DFT results

Compound	Symmetry	Theory	Result
VCr₂H₅	#194	r²SCAN	site magnetic moment (max.) 1.95 Bohr magnetons; saturation magnetization 0.00 T; absolute spin polarisation at the Fermi level 0.0 %; magnetic energy difference ΔE = E_other − EFM (lowest-energy other order) -217 meV per magnetic atom
Hf2ON2	P-3m1	PBE	heat of formation -2.0 eV per atom
ThNbAsH	#129	r²SCAN	net magnetization 0.0 μ_B/atom
EuTiNb₂N₄	#164	HSE06	heat of formation -1.3 eV per atom
MnPtO₄	#10	r²SCAN	theoretical density 8.71 g/cm^3; decomposition energy (negative if stable) 24 meV/atom; cohesive energy per atom 4.67 eV per atom
CaMgSe₂	#156	HSE06	theoretical direct band gap 2.90 eV; theoretical density 3.41 g/cm^3; decomposition energy (negative if stable) 121 meV/atom
Hf₂Ni₂₁Be₆	#225	r²SCAN	theoretical density 9.00 g/cm^3; decomposition energy (negative if stable) 109 meV/atom; cohesive energy per atom 4.81 eV per atom; electronic DOS g(EF) 0.73 per eV per atom
EuYBrF₄	#129	r²SCAN	theoretical density 5.06 g/cm^3; decomposition energy (negative if stable) 54 meV/atom; cohesive energy per atom 5.51 eV per atom
Hf₃Co₂CuSn₃	#156	r²SCAN	volume per atom 19 Å^3/atom
Na₂ZnSiS₄	#31	r2SCAN+rVV10	net magnetization 0.0 μ_B/atom
RbPbLuF₆	#174	HSE06	theoretical direct band gap 6.15 eV
ReSCl	C2/m	PBE	theoretical Eg 1.9 eV
FeGe₂Se₅	#20	r²SCAN	theoretical Eg 0.6 eV
V₂PO₄N	#9	r2SCAN+rVV10	magnetic energy difference ΔE = E_other − EFM (lowest-energy other order) -64 meV per magnetic atom
Rb2HgSnTe4	I-42m	HSEsol	heat of formation -0.7 eV per atom
Zr₃Si₂OS₃	#129	PBE	bulk modulus K 136 GPa
PbGeTe₃	#148	r2SCAN+rVV10	heat of formation -0.2 eV per atom
Cs₂Ba₃SnCl₄	#71	HSEsol	volume per atom 39 Å^3/atom
NaAsSe2	Cc	rev-vdW-DF2	theoretical density 4.09 g/cm^3; decomposition energy (negative if stable) -21 meV/atom
NbVF₇	#63	r2SCAN+U	site magnetic moment (max.) 2.14 Bohr magnetons; saturation magnetization 0.00 T; magnetic energy difference ΔE = E_other − EFM (lowest-energy other order) -11 meV per magnetic atom
KNaV₂O₆	#5	r2SCAN+U	theoretical Eg 3.6 eV
Mn₃B	#182	r²SCAN	net magnetization 0.0 μ_B/atom
RbCuBr₃	#60	r²SCAN	site magnetic moment (max.) 0.49 Bohr magnetons; saturation magnetization 0.00 T; magnetic energy difference ΔE = E_other − EFM (lowest-energy other order) -9 meV per magnetic atom
stannite-type Cu₂HgSnS₄	-	PBE	net magnetization 0.0 μ_B/atom
2H-tungsten ditelluride	-	r2SCAN+rVV10	volume per atom 26 Å^3/atom
beta-Fe₂O(PO₄)	-	r2SCAN+U	heat of formation -2.1 eV per atom
RbKCaBr₄	#74	r²SCAN	net magnetization 0.0 μ_B/atom
TlCrSnS4	Pm	r2SCAN+rVV10	volume per atom 24 Å^3/atom
KCrF₆	#148	r2SCAN+U	volume per atom 14 Å^3/atom
Ba₂ScReO₆	#225	r²SCAN	volume per atom 14 Å^3/atom
Fe2VO4	Cm	r2SCAN+U	theoretical density 4.98 g/cm^3; decomposition energy (negative if stable) 49 meV/atom
CH₃BF₂	#11	r2SCAN+D4	volume per atom 10 Å^3/atom